compound	symmetry	functional	remark	result
V₂Pd₅Pt	I4/mmm	vdW-DF2	not the ground state	formation energy -0.22 eV/atom
CaIr₂Al₃	P4/mmm	DFT (LDA)	-	volume 15.9 Å³/atom